Simulation summary

Formula; Symmetry; Theory; Result
LiThSi; P-62m; r2SCAN meta-GGA; "density ρ 6.80 g/cm3; energy relative to the most stable decomposition products 53 meV/atom; cohesive energy (E_coh) 4.54 eV/atom; D(EF) 0.58 per eV per atom"
CaIn2Sn2; Cmmm; r2SCAN meta-GGA; V/N 26 A^3/atom